When the (100) face of tetragonal Fe1 P1 Pd1 (P4/nmm, #129) (thickness t = 5.4 Å) is calculated with r2SCAN meta-GGA, the mean distance to the nearest neighbour is 2.279 Å, the distance between the film's outermost nuclei is 4.048 Å and the shortest distance between two atoms is 2.230 Å.

When the (10-10) face of hexagonal Co5 Ni1 (P-62m, #189) (thickness t = 14.8 Å) is calculated with r2SCAN meta-GGA, the mean distance to the nearest neighbour is 2.415 Å, the distance between the film's outermost nuclei is 13.46 Å and the shortest distance between two atoms is 2.370 Å.

We ran r2SCAN meta-GGA on the (110) surface of Co4CuGa5 (P4/mmm) (8.0 Å film) and found that its mean distance to the nearest neighbour is 2.447 Å, its distance between the film's outermost nuclei is 6.559 Å and its shortest distance between two atoms is 2.399 Å.

When a sheet of Cu2Bi2O2SSe (P4mm) (2 layers) is calculated with r2SCAN+D3(BJ), the mean distance to the nearest neighbour is 2.318 Å, the height between the outermost atoms is 15.71 Å and the mean spacing of the layers is 8.862 Å.